First-principles data

| Compound | Case | Functional | Remark | Result |
|---|---|---|---|---|
| Gd-doped 180° (100) domain wall (Gd on the Hf site) in the polar orthorhombic Pca2_1 phase of HfO2 | tetragonal mode preserved across the wall, polar layers in registry, charge state -1, defect at (0, 0, 0) in the nonpolar parent cell, one defect per 51 Å² of wall | PBEsol on r²SCAN+rVV10 geometries | not checked against measurements; uncorrected for its images' field, which can attract the wall | absolute energy difference between the two domains 0.004 eV |
| adsorbate-free Co(0001) | Si atom (in H5NSi3; bonded to 2 H and N, and to 3 Co of the surface; one of 2 alike) of reacted trisilylamine (split into H8NSi3 (on Co) and H (on Co)), at a coverage of 1.19/nm² | RPBE ΔSCF on r²SCAN+rVV10 geometries | its lab check passed, but had no case like this; other products may be lower | Fermi-referenced Si 2p3/2 XPS binding energy calibrated to a single measured peak 100.08 eV |